r2SCAN meta-GGA run on hexagonal CrRh2 (P6_3/mmc), biaxially strained by +1% in the (11-20) plane finished: mean density of states in a window of roughly ±0.2 eV centred on EF = 0.759 states/eV per atom, E_strain = 4.420 meV per atom, average in-plane stress (σxx + σyy)/2 (tensile > 0) = 5.369 GPa
DFT-LDA run on tetragonal Co4Pd5 (I4/mmm) finished: mean density of states in a window of roughly ±0.2 eV centred on EF = 0.799 states/eV per atom, spin polarization ratio near the Fermi energy = -61.12 %, largest local magnetic moment (spin contribution) = 1.843 Bohr magnetons
HSEsol run on tetragonal CoAuSn4 (P4/mmm) finished: mean density of states in a window of roughly ±0.2 eV centred on EF = 0.385 states/eV per atom
r²SCAN+D4 run on CaAl2Cu4 (I4/mmm), on the lattice of CaMg2Cu4 finished: mean density of states in a window of roughly ±0.2 eV centred on EF = 0.318 states/eV per atom